Simulation summary

chalcopyrite zinc tin phosphide (space group I-42d)
functional: DFT-r2SCAN
remark: signs depend on the cell's orientation
second-harmonic generation coefficient d14: 83.7 pm/V

InGeS3 (space group P-31m)
functional: r²SCAN+SOC
intrinsic conductivity normalised by the relaxation time τ at 900 K: 0.0011 ×10¹⁸ per Ω m s

ordered Cd0.75Zn0.25O (space group Pmn21), p-type transport
functional: HSE06+SOC
maximum power factor per unit relaxation time (PF/τ) for Seebeck magnitudes ≥ 100 μV/K at 300 K: 11 ×10¹⁰ W/(m K² s)

ZnCr2O6 (space group C2/m)
functional: r²SCAN+U
phonon cutoff frequency: 1037 cm⁻¹
highest longitudinal-optic mode frequency at the Brillouin zone centre: 1031 cm⁻¹
first moment of the normalized phonon density of states: 401 cm⁻¹
equivalent Debye temperature for the first phonon frequency moment: 769 K
max. phononic bandgap width: 80 cm⁻¹
ZPE: 74.5 meV/atom